Simulation summary

- gas-phase reaction SiCpH3 → SiCpH2 + H: CCSD(T)//PBE0-D3(BJ) bond dissociation enthalpy at 298 K 384.1 kJ/mol
- gas-phase reaction Zr(NMe2)2 → Zr(NMe2) + NMe2: ωB97M-V//PBE0-D3(BJ) (remark: not checked against measurements; spin-contaminated; a ground state's spin is unsure) bond dissociation enthalpy at 298 K 368.1 kJ/mol, Gibbs energy of reaction at 298 K and 1 bar 313 kJ/mol, Gibbs energy of reaction at 500 K and 1 bar 274 kJ/mol, Gibbs energy of reaction at 700 K and 1 bar 236 kJ/mol
- gas-phase reaction Nb(NEtMe)5 → Nb(NEtMe)4 + NEtMe: r2SCAN-D4//PBE0-D3(BJ) (remark: not checked against measurements) bond dissociation enthalpy at 298 K 207.4 kJ/mol
- the gas-phase reaction InH2(NEtMe) → InH2 + NEtMe: r2SCAN-D4//PBE0-D3(BJ) (remark: not checked against measurements) bond dissociation enthalpy at 298 K 241.8 kJ/mol